Simulation summary

When gaseous VF5 (name: vanadium pentafluoride) is calculated with binary-encounter-Bethe (BEB) theory on G0W0 levels//ωB97X-D3(BJ) (remark: not checked against measurements), the σ_ion (total, electron impact, 500 eV) is 5.72 Å² and the σ_ion (total, electron impact, 1000 eV) is 3.68 Å².